Compound & System & Theory & Remark & Isotropic ²⁹Si hyperfine coupling a [MHz] & Axial ²⁹Si hyperfine coupling b (A∥ = a + 2b) [MHz] \\
\hline
elemental silicon-I & defect pair of sulfur at a substitutional site and a carbon interstitial, charge +1, spin 1/2, about Cs symmetry, nucleus: Si with 1 S at 2.26 Å and 3 Si at 2.32 to 2.38 Å, 3.25 Å from the atom with the most spin, mean of 2 alike & DD-PBE0 on HSE06 geometries & the isotropic part lacks core polarization & -22.9 & -4.02 \\